According to HSEsol, the (110) surface of MgScNi (space group P4/mmm) (9.0 Å film) has a near-Fermi-level density of states (DOS, window half-width ≈ 0.2 eV) of 0.565 states/eV per atom.